Calculated properties

With vdW-DF2, we obtain for a neutral Te_i center in MnTe2 (Cmcm) (24-atom cell) a density of states within about 0.4 eV of the Fermi level of 0.497 states/eV per atom, a spin polarisation near the Fermi level of 1.78 %, a net spin moment of the cell of 2.26 μB and a largest spin moment on one atom of 3.159 μB.
Calculations on Y6Rh2Al5InGe4 (Amm2) with HSE06 yield a density of states within about 0.4 eV of the Fermi level of 0.233 states/eV per atom.
With optB86b-vdW, we obtain for ScPt5Si (P4/mmm) a density of states within about 0.4 eV of the Fermi level of 0.349 states/eV per atom.
Calculations on a neutral B_i center in MgPd2Cu (P4/mmm) (32-atom cell) with WC yield a density of states within about 0.4 eV of the Fermi level of 0.263 states/eV per atom.
With HSE06+D3(BJ), we obtain for a Te_Se center (next to 3 Mo) in NbMo3S4Se4 (Pmm2) (1 in 8) a density of states within about 0.4 eV of the Fermi level of 0.238 states/eV per atom.
Calculations on a Zr_Y center in Y2Co3Ge (R-3m) (1 in 8) with MS0 yield a density of states within about 0.4 eV of the Fermi level of 0.869 states/eV per atom.
Calculations on hexagonal Pd2Si with optB86b-vdW yield a density of states within about 0.4 eV of the Fermi level of 0.224 states/eV per atom.
Calculations on a W_Hf center in HfCo4Ga3 (P4/mmm) (1 in 4) with optPBE-vdW yield a density of states within about 0.4 eV of the Fermi level of 0.623 states/eV per atom, a spin polarisation near the Fermi level of 19.23 %, a net spin moment of the cell of 6.824 μB and a largest spin moment on one atom of 0.476 μB.
Calculations on corundum-type Ti2O3 (R-3c) with PBEsol (remark: doubtful: the average over energy may be far from the value at the Fermi level itself, and can even change the other way) yield a density of states within about 0.4 eV of the Fermi level of 0.586 states/eV per atom.
Calculations on a neutral Al vacancy (next to 6 Al and 6 Ti) in Ti4WAl2C3 (R3m) (40-atom cell) with PBEsol yield a density of states within about 0.4 eV of the Fermi level of 0.448 states/eV per atom.
With r2SCAN+rVV10, we obtain for an In_Sn center (site 1 of 3) in Sn5Te6 (C2/m) (1 in 15) a density of states within about 0.4 eV of the Fermi level of 0.405 states/eV per atom.
Calculations on a Mn_Fe center (next to 4 Fe and 4 Si) in D03 Fe3Si (8.33% Mn) with PBEsol (remark: doubtful) yield a density of states within about 0.4 eV of the Fermi level of 0.902 states/eV per atom, a spin polarisation near the Fermi level of 33.60 %, a net spin moment of the cell of 15.27 μB and a largest spin moment on one atom of 2.411 μB.